Simulation summary

| compound | space group | case | theory | result |
|---|---|---|---|---|
| IrRhCoCu | P3m1 | parallel magnetic moments | GGA-PBEsol | V/N 12.7 Å^3/atom |
| C10H14MgN4O8 | P-1 | under biaxial strain of -0.75% in the (001) plane | r2SCAN+D3(BJ)-ATM | theoretical band-gap energy 3.53 eV |
| Ta2V2NbCr7Mo4 | I-42m | - | SevenNet-l3i5 (machine-learned potential) | formation enthalpy -0.02 eV per atom |
| SbSeCl | P63mc | - | HSE06+D3 | elastic stiffness c33 17.36 GPa; elastic stiffness c44 5.24 GPa; polycrystalline Poisson's ratio ν (Hill average) 0.261 |